{"formula": "In2AsBi", "sg": "P4mm", "case": "sheet, 2-layer stack", "xc": "r2SCAN+D3(BJ)", "cleaving energy [J/m^2]": 0.59}
{"formula": "ordered Sc0.5In0.5N(010) surface", "sg": "C2/m", "case": "d_slab = 6.5 Å", "xc": "vdW-DF-cx", "remark": "doubtful: it includes the strain energy of another functional's geometry", "surface energy [J/m^2]": 2.36}
{"formula": "TaNb3As4P4", "sg": "Cm", "xc": "PBEsol", "electronic DOS in a window of about ±0.4 eV centered on the Fermi energy [states/eV per atom]": 0.144, "energy of mixing ΔE_mix (reference states: NbAsP and TaAsP, both in space group Cm) [meV/atom]": -4.187}
{"formula": "ordered AlAs0.5Sb0.5", "sg": "P-4m2", "case": "V(Al)^×, 32-atom supercell, referenced to the pure elements", "xc": "LDA", "remark": "doubtful: it includes the strain energy of another functional's geometry", "formation enthalpy [eV]": 3.29}
{"formula": "ordered GaSe0.5S0.5", "sg": "P-6m2", "case": "Zn(Ga) (next to 1 Ga and 3 Se), 1 in every 16 substituted", "xc": "HSE03", "remark": "doubtful", "total spin moment per cell [μ_B]": 0.500, "maximum spin magnetic moment on a single atom [μ_B]": 0.080}
{"formula": "Zn2PBr", "sg": "P3m1", "case": "sheet, 2-layer stack", "xc": "r2SCAN+D3(BJ)", "ionization potential [eV]": 4.13}
{"formula": "CaCuP", "sg": "P63/mmc", "xc": "LAK", "electronic DOS in a window of about ±0.4 eV centered on the Fermi energy [states/eV per atom]": 0.138}
{"formula": "Tl3NbS2Se2", "sg": "Fmm2", "case": "neutral S vacancy, 32-atom cell", "xc": "PBEsol", "total spin moment per cell [μ_B]": 2, "maximum spin magnetic moment on a single atom [μ_B]": 1.416}
{"formula": "fluorite-type strontium fluoride(111) surface", "case": "d_slab = 10.1 Å", "xc": "PET-MAD-S 1.6+D3(BJ) (machine-learned potential)", "surface energy [J/m^2]": 0.55, "observed": "surface energy = 0.356 J/m² (single crystal, (111) face, cleavage)"}
{"formula": "Li2TaNbO6", "sg": "R3", "xc": "PBE", "directionally averaged hole effective mass (harmonic mean) [m_e]": 1.923, "energy of mixing ΔE_mix (reference states: LiTaO3 and LiNbO3, both in space group R3c) [meV/atom]": 2.263}
{"formula": "CaWO4", "sg": "I41/a", "case": "(001) surface, 8.6 Å film", "xc": "PBE", "electron affinity (EA) [eV]": 3.64}
{"formula": "hcp Co", "sg": "P63/mmc", "case": "(10-10) surface, 8.6 Å film", "xc": "PBE", "mean distance to the closest neighbouring atom [Å]": 2.439, "film thickness measured between the outermost atomic centers [Å]": 7.019, "shortest interatomic distance d_min [Å]": 2.421}
{"formula": "BaSrBi(100) surface", "sg": "Imm2", "case": "d_slab = 7.7 Å", "xc": "PET-MAD-S 1.6+D3(BJ) (machine-learned potential)", "surface energy [J/m^2]": 0.54}
{"formula": "ZrSSe", "sg": "P3m1", "case": "sheet, 2-layer stack", "xc": "rSCAN", "remark": "doubtful", "ionization potential [eV]": 6.06}
{"formula": "Zn3STe2", "sg": "P3m1", "case": "(11-20) surface, 6.2 Å film", "xc": "PBEsol", "electron affinity (EA) [eV]": 3.74}
{"formula": "NbAl12", "sg": "Im-3", "case": "B(i)^×, 26-site supercell", "xc": "PBEsol", "electronic DOS in a window of about ±0.4 eV centered on the Fermi energy [states/eV per atom]": 0.385}
{"formula": "As2SSeBr2", "sg": "P21/m", "xc": "optB88-vdW", "computed electronic band gap [eV]": 1.17}
{"formula": "MgZnSiGeO6", "sg": "R3", "xc": "r²SCAN", "remark": "doubtful: it includes the strain energy of another functional's geometry", "energy of mixing ΔE_mix (reference states: MgZnSi2O6 and MgZnGe2O6, both in space group R3) [meV/atom]": 7.303}
{"formula": "La6GaAs", "sg": "P4/mmm", "xc": "PBE", "electronic DOS in a window of about ±0.4 eV centered on the Fermi energy [states/eV per atom]": 1.199}
{"formula": "ordered Hf0.8Zr0.2N", "sg": "I4/mmm", "case": "Sn(Hf) (site 2 of 2), 12.5% Sn doping", "xc": "LDA", "electronic DOS in a window of about ±0.4 eV centered on the Fermi energy [states/eV per atom]": 0.301}
{"formula": "NbSe2 (niobium diselenide)", "sg": "P63/mmc", "case": "sheet, 3-layer stack", "xc": "LDA", "electronic DOS in a window of about ±0.2 eV centered on the Fermi energy [states/eV per atom]": 0.904}
{"formula": "ScGa2Al3N6", "sg": "Cm", "case": "V(Al)^× (site 1 of 3), 36-atom supercell, referenced to the pure elements", "xc": "PET-OMat-S (machine-learned potential)", "formation enthalpy [eV]": 9.14}
{"formula": "BN (boron nitride)", "sg": "P-6m2", "case": "C(N) (site 2 of 2), 1 in every 18 substituted", "xc": "rev-vdW-DF2", "substitution energy [eV]": 4.41}
{"formula": "RuNi2Si6", "sg": "P-3m1", "xc": "PET-OMat-S (machine-learned potential)", "E_f [eV atom⁻¹]": -0.35}